Simulation summary

Crystal, System, Method, Remark, Initial-state In 1s binding-energy shift (relative to its element's mean in the defect-free film) [eV], Initial-state In 1s binding-energy shift (relative to the same atom without the defect) [eV]
a-In-Ga-O (cation ratio In:Ga = 3:1), "In atom (bonded to 7 O; 3.88 Å from the defect) at interstitial H (charge -1; as H on metal; nearest metals Ga at 1.6 Å, Ga at 2.9 Å, In at 2.9 Å, In at 3.0 Å and Ga at 3.2 Å)", r2SCAN, "not checked against measurements; a learned potential made the glass; usually not the lowest form at this charge; without the cell's charged background, about 0.2 eV higher per unit of positive charge; with the core hole its sign may differ", -0.44, -0.12
a-In-Zn-O (cation ratio In:Zn = 2:1), "In atom (bonded to 5 O; to 6 O without the defect; 3.23 Å from the defect) at interstitial H (charge -1; as H on metal; nearest metals In at 1.8 Å, In at 1.9 Å, Zn at 2.9 Å, In at 3.0 Å and In at 3.2 Å)", r2SCAN, "not checked against measurements; a learned potential made the glass; usually not the lowest form at this charge; without the cell's charged background, about 0.2 eV higher per unit of positive charge; with the core hole its sign may differ", 0.13, 0.23
a-In–Ga–Zn–O with cation ratio In:Ga:Zn = 3:1:2, "In atom (bonded to 5 O; 2.76 Å from the defect) at interstitial H (charge -1; as a hydroxyl; nearest metals Zn at 2.6 Å, In at 2.8 Å, Ga at 2.8 Å, In at 2.8 Å and Zn at 2.9 Å)", r2SCAN, "not checked against measurements; a learned potential made the glass; it may ionize in a larger cell; metals trap two of the electrons, and in HSE06 such forms are almost never as stable as charge +1; without the cell's charged background, about 0.2 eV higher per unit of positive charge; with the core hole its sign may differ", 0.05, -0.01
a-In–Ga–Zn–O with cation ratio In:Ga:Zn = 10:1:1, "In atom (bonded to 5 O and 1 H; to 6 O without the defect; 2.30 Å from the defect) at an O vacancy holding one H (charge +1; as H on metal; the missing O was bonded to 3 In and 1 Ga; nearest metals Ga at 1.9 Å, In at 2.3 Å, In at 2.5 Å, In at 2.8 Å and In at 3.5 Å)", r2SCAN, "not checked against measurements; a learned potential made the glass; without the cell's charged background, about 0.2 eV higher per unit of positive charge; with the core hole its sign may differ", 0.29, 0.38
a-In-Zn-O (cation ratio In:Zn = 5:1), "In atom (bonded to 7 O; 3.60 Å from the defect) at an O vacancy (charge 0; the missing O was bonded to 1 In and 2 Zn; nearest metals Zn at 1.6 Å, Zn at 1.6 Å, In at 1.8 Å, In at 3.1 Å and In at 3.6 Å)", r2SCAN, not checked against measurements; a learned potential made the glass; with the core hole its sign may differ, 0.23, -0.02
a-In–Ga–Zn–O with cation ratio In:Ga:Zn = 3:2:1, "In atom (bonded to 5 O; 3.94 Å from the defect) at an O vacancy (charge +2; the missing O was bonded to 1 In and 2 Ga; nearest metals Ga at 1.7 Å, In at 2.3 Å, Ga at 2.9 Å, Ga at 3.0 Å and In at 3.5 Å)", r2SCAN, "not checked against measurements; a learned potential made the glass; without the cell's charged background, about 0.2 eV higher per unit of positive charge; with the core hole its sign may differ", 0.45, 0.12
a-In–Ga–Zn–O with cation ratio In:Ga:Zn = 2:1:1, "In atom (bonded to 6 O; 3.29 Å from the defect) at an O vacancy (charge +2; the missing O was bonded to 3 In and 1 Ga; nearest metals In at 2.2 Å, In at 2.3 Å, Ga at 2.4 Å, In at 2.5 Å and In at 3.3 Å)", r2SCAN, "not checked against measurements; a learned potential made the glass; without the cell's charged background, about 0.2 eV higher per unit of positive charge; with the core hole its sign may differ", 0.72, 0.33
a-In-Ga-O (cation ratio In:Ga = 1:1), "In atom (bonded to 5 O; 3.76 Å from the defect) at an O vacancy holding one H (charge -1; as H on metal; the missing O was bonded to 1 In and 3 Ga; nearest metals In at 1.5 Å, Ga at 1.7 Å, Ga at 2.1 Å, Ga at 2.7 Å and Ga at 3.0 Å)", r2SCAN, "not checked against measurements; a learned potential made the glass; metals trap two of the electrons, and in HSE06 such forms are almost never as stable as charge +1; includes a lasting rearrangement of the glass; without the cell's charged background, about 0.2 eV higher per unit of positive charge; with the core hole its sign may differ", 0.22, -0.02